DFT results

Compound	Symmetry	Theory	Lattice constant a [Å]	observed
YPtSb	F-43m	r²SCAN+rVV10	6.559	a = 6.538 Å (MgAgAs type)